HSE06 hybrid DFT run on LiMn2Zn2P3 (P3m1, no. 156) finished: calculated direct band gap = 2.20 eV